First-principles data

1. RbZnP (P-6m2): MS1 E_f -0.42 eV/atom
2. SbGa3NAs3 (Pm): rSCAN (remark: doubtful: it includes the strain energy of another functional's geometry) E_f -0.09 eV/atom
3. ScLa (P4/nmm): LDA E_f 0.08 eV/atom
4. Au2AgNiIn2 (C2): MACE-MPA-0 (machine-learned potential) E_f -0.03 eV/atom